crystal & space group & theory & result \\
\hline
As$_2$OSe$_2$ & No. 2 & strained cells' stresses (r2SCAN+rVV10) & AMSET input longitudinal modulus 38 GPa \\
V4O5(PO4)2 & P1 & Boltzmann equation in r2SCAN+U & relative contribution of phonon coherences to the lattice thermal conductivity at 300 K (BTE, r2SCAN+U) 4.81 %; mean phonon Γ/ω (r2SCAN+U, 300 K) 1.1 % \\